Calculated properties

| formula | space group | system | functional | remark | magnetic moment per atom [μB/atom] |
|---|---|---|---|---|---|
| Cu4 Fe1 Pt3 | P$\bar{1}$, no. 2 | - | r2SCAN+rVV10 | - | 0.42 |
| Al8 Fe1 Rh2 | - | (001) film, slab thickness of about 11 Å, indexed in the ordered cell, Al atoms nearest the surface replaced with In | HISS | doubtful | 0.11 |
| LaRuFeSi2 | I-4m2 | (100) surface, 4.1 Å film | PBEsol | - | 0.28 |
| Sr4IrRuO8 | Cmmm | - | rVV10 | - | 0.19 |
| MgCdCuZn3O6 | P3 | - | r2SCAN | - | 0.08 |
| MnSe | P63mc | (10-10) surface, 14.3 Å film | r2SCAN | not the ground state | 2.50 |
| Ce1 Cu2 La3 O8 | Amm2, no. 38 | - | HSE06 | - | 0.01 |
| Co2 Pt3(110) slab | I4/mmm, no. 139 | 5.7 Å slab | PBEsol | - | 1.04 |
| Ga1 Mo1 O4 | I4$_{1}$md, no. 109 | - | MS-PBEl | - | 0.17 |
| Ni2 Pd1(100) slab | Immm, no. 71 | 6.5 Å slab | r2SCAN | - | 0.68 |
| Ag1 Cu1 F3(100) slab | Pnma, no. 62 | 5.5 Å slab | HSE06 | doubtful | 0.20 |
| Fe2NiTe2 | Ibam | sheet, 1 layer | r2SCAN+rVV10 | - | 1.41 |
| Mo2 Rh1 Ta3 | - | (010) film, ~13 Å thick ({110} of the parent cubic lattice), outermost Mo replaced by Cr | HSE06 | - | 0.35 |
| Fe1 Ge3 V4(101) slab | I4/mcm, no. 140 | 8.5 Å slab | r2SCAN+rVV10 | doubtful | 0.34 |
| Gd1 O4 Sb1 | P2/c, no. 13 | - | r2SCAN | - | 1.17 |
| Fe5 Sc1 Ta4(110) slab | P4/mmm, no. 123 | 6.4 Å slab | HSE06 | - | 0.63 |
| Mn2FeCoC4 | C2 | - | HSE06 | - | 0.67 |
| Co5MoSi4 | P4/mmm | - | r2SCAN | - | 0.42 |
| Zr5RuCo4 | P4/mmm | (101) surface, 9.3 Å film | r2SCAN+rVV10 | - | 0.42 |
| Bi1 Dy1 O8 V2 | I$\bar{4}$m2, no. 119 | - | PBEsol+U | - | 0.42 |
| Ba2 N2 Ni1(001) slab | I4/mmm, no. 139 | 18.9 Å slab | PBEsol+SOC | - | 0.38 |
| Al2 Co3 Cu1 | P4mm, no. 99 | - | HSE06 | - | 0.77 |
| Cu2 Mn1 Pt1(100) slab | I4/mmm, no. 139 | 5.5 Å slab | PBEsol | - | 1.11 |
| Al1 B1 Co4 | I422, no. 97 | - | PBEsol+SOC | - | 0.67 |